DFT results

| Compound | Symmetry | Theory | Remark | Result |
|---|---|---|---|---|
| LiIr | P-6m2, no. 187 | RPBE + Boltzmann transport | the same calculation in r2SCAN missed its lab check | electrical resistivity due to phonon scattering at 373 K, current along a 8.71 uOhm cm; c-axis phonon-limited resistivity at 373 K 2120 uOhm cm; phonon-limited electrical resistivity at 373 K, averaged over directions 13.0 uOhm cm |
| CaAg | Cmcm, no. 63 | r²SCAN + Boltzmann transport | this method missed its lab check | electrical resistivity due to phonon scattering at 373 K, current along a 18.8 uOhm cm; b-axis phonon-limited resistivity at 373 K 16.9 uOhm cm; c-axis phonon-limited resistivity at 373 K 9.30 uOhm cm; phonon-limited electrical resistivity at 373 K, averaged over directions 13.6 uOhm cm |